HSE06 run on trigonal Te in P3121, interstitial W (remark: a lower state may be missing; a further charge may be stable; this method missed its lab check) finished: lowest stable charge = 0.00 e
r²SCAN with HSE06 band edges run on GaAl3P4 in P-43m, Cr on Al's site, an ordered alloy (remark: a charge may not be stable; this method missed its lab check) finished: lowest stable charge = -2 e
DD-RSH-CAM run on zircon (ZrSiO4), Ni_Si (remark: this method missed its lab check) finished: lowest stable charge = -2 e
HSE06 run on MgZn7Se8 in F-43m, Bi on Mg's site, an ordered alloy (remark: a further charge may be stable) finished: lowest stable charge = 0.00 e
DD-RSH-CAM run on Te1 Zn1, Zn-site vanadium (remark: a charge may not be stable; this method missed its lab check) finished: lowest stable charge = -1 e
HSE06 run on zinc-blende AlP, Rh_Al finished: lowest stable charge = -1 e
r²SCAN with HSE06 band edges run on cubic ordered Mg0.25Zn0.75Se in No. 215, Re_Mg, alloy with ordered site occupancies finished: lowest stable charge = 0.00 e
DD-RSH-CAM run on rhombohedral Bi3 Sb1 Te6 in No. 166, Si_i, alloy with ordered site occupancies (remark: a lower state may be missing; a further charge may be stable; this method missed its lab check) finished: lowest stable charge = 0.00 e
HSE06 run on tetragonal ordered Mg0.5Zn0.5Se in No. 115, P_Zn, alloy with ordered site occupancies (remark: a charge may not be stable) finished: lowest stable charge = -2 e
r²SCAN with HSE06 band edges run on luzonite Ga0.75Al0.25As in No. 215, Si_i, alloy with ordered site occupancies (remark: a charge may not be stable; a lower state may be missing; a further charge may be stable) finished: lowest stable charge = -2 e
r²SCAN with HSE06 band edges run on orthorhombic N5 Ta3 in No. 63, Sc_Ta, 4c Wyckoff site, 6 N neighbors, mean distance 2.08 Å (remark: a lower state may be missing) finished: lowest stable charge = -2 e
HSE06 run on wurtzite BeO in P63mc, P on Be's site finished: lowest stable charge = -5 e
r²SCAN with HSE06 band edges run on rhombohedral YOF in No. 166, C_Y (remark: the carriers may be the host's own; a charge may not be stable; this method missed its lab check) finished: lowest stable charge = -5 e
DD-RSH-CAM run on monoclinic Al7 B1 N8 in No. 8, Gd_Al, ordered compound, not a random alloy, Wyckoff site 4b, 4 × N at d_avg = 1.90 Å (remark: the carriers may be the host's own; a charge may not be stable; a further charge may be stable) finished: lowest stable charge = -2 e
r²SCAN+rVV10 with HSE06 band edges run on Al4Sb3As in P-43m, P on Al's site, an ordered alloy finished: lowest stable charge = 0.00 e
r²SCAN with HSE06 band edges run on ferroelectric LiNbO3 in R3c, interstitial Fe (remark: a lower state may be missing; a charge may not be stable; a further charge may be stable) finished: lowest stable charge = -2 e
DD-RSH-CAM run on normal spinel MgAl2O4, Ru_i (remark: a lower state may be missing; this method missed its lab check) finished: lowest stable charge = -2 e
DD-RSH-CAM run on cubic Sc2O3 in No. 206, Mo_Sc, substitutional site 8a, coordination number 6 with O ligands, mean bond length at the site 2.12 Å (remark: a charge may not be stable) finished: lowest stable charge = -3 e
r²SCAN+rVV10 with HSE06 band edges run on As1 In1, Co_i (remark: a lower state may be missing; a further charge may be stable; this method missed its lab check) finished: lowest stable charge = 0.00 e
HSE06 run on rhombohedral LaAlO3, Ca_Al (remark: a further charge may be stable; not checked against measurements) finished: lowest stable charge = -1 e
DD-RSH-CAM run on cubic ordered Mg0.75Cd0.25Te in No. 215, P_Cd, alloy with ordered site occupancies finished: lowest stable charge = -3 e
HSE06 run on 2H-MoTe2 in No. 194, Pt_Mo (remark: a charge may not be stable) finished: lowest stable charge = -2 e
HSE06 run on molybdenite (MoS2) in No. 194, F_S (remark: this method missed its lab check) finished: lowest stable charge = 0.00 e
r²SCAN with HSE06 band edges run on cubic BAs in F-43m, Ir on B's site finished: lowest stable charge = -1 e